Simulation summary

With r²SCAN+rVV10, we obtain for ZnThN2 [Cmc21] a lowest optical vibration of 71 cm⁻¹, a highest vibration at Γ, with the longitudinal shift of 687 cm⁻¹ and a total width of the hyperbolic ranges of 265 cm⁻¹.
With r²SCAN+rVV10, we obtain for C4K3N4O2Re [P-1] a lowest optical vibration of 79 cm⁻¹, a highest vibration at Γ, with the longitudinal shift of 2192 cm⁻¹, a total width of the hyperbolic ranges of 203 cm⁻¹ and a lowest polar vibration of 79 cm⁻¹.
With r²SCAN+D4, we obtain for Cl6ILi3 [P-1] a lowest optical vibration of 41 cm⁻¹, a highest vibration at Γ, with the longitudinal shift of 402 cm⁻¹, a total width of the hyperbolic ranges of 273 cm⁻¹ and a lowest polar vibration of 41 cm⁻¹.
With r²SCAN+rVV10, we obtain for ClMoNbO5 [Pm] a lowest optical vibration of 81 cm⁻¹, a highest vibration at Γ, with the longitudinal shift of 1052 cm⁻¹, a total width of the hyperbolic ranges of 667 cm⁻¹ and a lowest polar vibration of 192 cm⁻¹.
With r²SCAN+rVV10, we obtain for AsKZn [P63/mmc] a lowest optical vibration of 51 cm⁻¹, a highest vibration at Γ, with the longitudinal shift of 272 cm⁻¹ and a frequency of K in step with its own copies of 116 cm⁻¹.
With r²SCAN+rVV10, we obtain for CN2O4Pr2Si [P-1] a lowest optical vibration of 59 cm⁻¹, a highest vibration at Γ, with the longitudinal shift of 2133 cm⁻¹, a total width of the hyperbolic ranges of 519 cm⁻¹ and a lowest polar vibration of 102 cm⁻¹.
Calculations on Cu4SiSr2Th2 [P-3m1] with DFT-r2SCAN yield a lowest optical vibration of 32 cm⁻¹, a highest vibration at Γ, without the longitudinal shift of 253 cm⁻¹ and a frequency of Sr in step with its own copies of 77 cm⁻¹.
Calculations on Ba2PdTe [R-3m] with r²SCAN+rVV10 yield a lowest optical vibration of 62 cm⁻¹ and a highest vibration at Γ, with the longitudinal shift of 135 cm⁻¹.